With r²SCAN, we obtain for AlZnY (space group Pnma) an Y magnetic moment of 0.11 μB.

Calculations on Ni5Hf (space group P6/mmm) with r²SCAN yield a Hf magnetic moment of -0.06 μB.

Calculations on MoCr2YO6 (space group R3) with r2SCAN+U yield a Mo magnetic moment of -1.71 μB.

With r²SCAN, we obtain for Ga3FeSc8 (space group P63mc) a Fe magnetic moment of -1.53 μB.

With r²SCAN, we obtain for IrNi4Ta (space group F-43m) a Ta magnetic moment of -0.08 μB, a Ni magnetic moment of 0.41 μB and an Ir magnetic moment of 0.27 μB.

Calculations on CrTlLi2F8 (space group Cmmm) with r2SCAN+U yield a Cr magnetic moment of 2.39 μB.

With r²SCAN, we obtain for PtPdFe2 (space group P4/mmm) a Fe magnetic moment of 3.28 μB, a Pd magnetic moment of 0.38 μB and a Pt magnetic moment of 0.43 μB.

With r2SCAN+rVV10, we obtain for MnIn4SnSe8 (space group R3m) a Mn magnetic moment of 4.31 μB.

With r²SCAN, we obtain for Pt2Pd3Fe4 (space group C2/m) a Pt magnetic moment of 0.42 μB.

Calculations on Co2Be (space group I4/mmm) with r²SCAN yield a Co magnetic moment of 1.54 μB and a Be magnetic moment of -0.09 μB.

With r²SCAN, we obtain for MoCoPt6 (space group C2/m) a Mo magnetic moment of -0.16 μB and a Co magnetic moment of 2.26 μB.

Calculations on Y2LiSi2 (space group P4/mbm) with r²SCAN yield a Li magnetic moment of 0.06 μB and an Y magnetic moment of 0.09 μB.

Calculations on AgNa3F6 (space group P21/c) with r²SCAN yield an Ag magnetic moment of 0.96 μB.

With r²SCAN, we obtain for RuLiCsF6 (space group P312) a Ru magnetic moment of 1.20 μB and a F magnetic moment of 0.06 μB.

Calculations on YbLiFr2I6 (space group Fm-3m) with r2SCAN+rVV10 yield an Yb magnetic moment of 0.65 μB and an I magnetic moment of 0.03 μB.

Calculations on MoSc3O7 (space group C2221) with r2SCAN+U yield a Mo magnetic moment of 0.51 μB.

Calculations on NpTlNaCl6 (space group P-31c) with r2SCAN+rVV10 yield a Np magnetic moment of 2.87 μB.

Calculations on Pt5V (space group Cmmm) with r²SCAN yield a V magnetic moment of 1.42 μB.

With r²SCAN, we obtain for Ni3W2Si Laves phase a W magnetic moment of 0.12 μB and a Ni magnetic moment of 0.46 μB.

Calculations on PtCo4Sc5 (space group P4/mmm) with r²SCAN yield a Pt magnetic moment of 0.04 μB.

Calculations on ReAg6Br12 (space group R-3) with r2SCAN+rVV10 yield an Ag magnetic moment of -0.09 μB and a Re magnetic moment of 1.58 μB.

With r2SCAN+rVV10, we obtain for La4GeBi2 (space group I-42d) a La magnetic moment of 0.16 μB and a Ge magnetic moment of -0.04 μB.

Calculations on MnCr3Zr2 (space group C2/m) with r²SCAN yield a Mn magnetic moment of 3.11 μB.

With r²SCAN, we obtain for Zn4FeHf5 (space group P4/mmm) a Fe magnetic moment of 1.63 μB.

Calculations on CrCo2Pt (space group P4/mmm) with r²SCAN yield a Cr magnetic moment of 3.05 μB, a Co magnetic moment of -1.66 μB and a Pt magnetic moment of -0.08 μB.

With r²SCAN, we obtain for Pt2NiFe (space group P4/mmm) a Fe magnetic moment of 3.30 μB, a Ni magnetic moment of 0.95 μB and a Pt magnetic moment of 0.39 μB.

With r²SCAN, we obtain for Cu2PtPd8 (space group C2/m) a Pt magnetic moment of 0.18 μB.

Calculations on V2NiS4 (space group Fd-3m) with r²SCAN yield a Ni magnetic moment of -0.95 μB, a V magnetic moment of 1.51 μB and a S magnetic moment of -0.11 μB.

Calculations on MnNi14Ge (space group P4/mmm) with r²SCAN yield a Mn magnetic moment of 3.54 μB.

Calculations on Sr2Pd2In (space group Immm) with r²SCAN yield a Pd magnetic moment of 0.04 μB and an In magnetic moment of 0.04 μB.

Calculations on Ni2O3 (space group Ia-3) with r2SCAN+U yield an O magnetic moment of -0.14 μB.

With r2SCAN+rVV10, we obtain for Y3CeCs4Se8 (space group R-3m) a Ce magnetic moment of 1.01 μB.